When a C atom (in C12H33N4Ti; bonded to 3 H and C; one of 4 alike) of reacted Ti(NEtMe)4 (turned into C12H33N4Ti (with H from the slab, on O)) on α-cristobalite SiO2(101) with 4.9 single silanols per nm² (coverage 0.61 per nm²) is calculated with PBEsol ΔSCF on r²SCAN+rVV10 geometries (remark: not checked against measurements; other products may be lower), the core-level C 1s binding-energy shift (relative to C bonded to 3 H and C in gaseous Ti(NEtMe)4) is 0.10 eV.
When a C atom (bonded to H and 2 C; one of 5 alike) of intact adsorbed benzaldehyde on hydroxylated (-111) surface of monoclinic HfO2 with 2.3 terminal and 2.3 bridging OH groups per nm² (coverage = 0.76/nm2) is calculated with r²SCAN ΔSCF on r²SCAN+rVV10 geometries (remark: not checked against measurements), the core-level C 1s binding-energy shift (relative to C bonded to H and 2 C in gaseous benzaldehyde, a mean over 5 such atoms) is -0.07 eV, the initial-state part of the C 1s shift (relative to C bonded to H and 2 C in gaseous benzaldehyde, a mean over 5 such atoms) is 0.92 eV and the final-state (screening) part of the C 1s shift (relative to C bonded to H and 2 C in gaseous benzaldehyde, a mean over 5 such atoms) is -0.99 eV.
When a C atom (bonded to 3 H and C; one of 4 alike) of intact adsorbed Zr(NEtMe)4 on clean β-Si3N4(0001) surface (coverage = 0.67/nm2) is calculated with HSE06 ΔSCF on r²SCAN+rVV10 geometries (remark: not checked against measurements; the surface is metastable, as it has a lower form; partly dissociated, with a bond stretched by over 18%), the core-level C 1s binding-energy shift relative to C bonded to 3 H and C in gaseous Zr(NEtMe)4 is 0.36 eV.
When a C atom (in C9H24HfN3; bonded to 3 H and C; one of 3 alike) of the adsorbed product of the step O-H* + Hf(NEtMe)4 → O-Hf(NEtMe)3* + HNEtMe on hydroxylated m-ZrO2(-111) with 2.3 terminal OH, 2.3 bridging OH and 2.3 H2O per nm² (coverage = 0.75/nm2) is calculated with PBEsol ΔSCF on r²SCAN+rVV10 geometries (remark: not checked against measurements; the product may have lower forms), the C 1s photoelectron peak shift on the binding-energy scale, taking C bonded to 3 H and one C in vapor-phase TEMAH as zero is -0.59 eV.
We ran PBEsol ΔSCF on r²SCAN+rVV10 geometries on a C atom (in C2H3O2; bonded to 2 O and C) of the adsorbed product of the step OH* + AcOH → OAc* + H2O on surface-hydroxylated anatase TiO2(001) (4.7 OH_t/nm²) (coverage = 0.78/nm2) (remark: not checked against measurements; the real surface's full reconstruction is left out; the product may have lower forms; less sure, as electrons probably drifted into a level that the hole pulls down) and found that its ΔBE(C 1s) vs. C bonded to 2 O and C in AcOH(g) is -1.02 eV.
When a C atom (in a molecule with no bond to the surface; bonded to 4 C; C-C 1.53 to 1.54 Å) of intact adsorbed 2,2,6,6-tetramethyl-3,5-heptanedione (enol) on hydroxylated α-Al2O3(0001) surface with 15.3 bridging OH groups per nm² (coverage = 0.73/nm2) is calculated with PBEsol ΔSCF on r²SCAN+rVV10 geometries (remark: not checked against measurements), the core-level C 1s binding-energy shift (relative to C bonded to 4 C in gaseous Hthd, 1.53, 1.53, 1.54 and 1.54 Å from its heavy neighbours) is -0.54 eV.
We ran r²SCAN ΔSCF on r²SCAN+rVV10 geometries on a C atom (in CO; bonded to O, and to 3 Cu of the surface; one of 2 alike) of the adsorbed product of the step Co(C5H5)(CO)* → Co(C5H5)* + CO* (earlier: CoCp(CO)2 dissociates at its bond to CO) on adsorbate-free Cu(111) (coverage = 1.14/nm2) (remark: not checked against measurements; may be in another magnetic state; the product may have lower forms) and found that its vacuum-referenced C 1s binding-energy shift ΔEb (adsorbate-free work function φ added) from C attached to O and Co in gaseous (η⁵-C₅H₅)Co(CO)₂ is -2.35 eV, its initial-state part of the C 1s shift (relative to C bonded to O and Co in gaseous CoCp(CO)2, after adding the adsorbate-free surface's work function) is 1.08 eV and its final-state (screening) part of the C 1s shift (relative to C bonded to O and Co in gaseous CoCp(CO)2, after adding the adsorbate-free surface's work function) is -3.43 eV.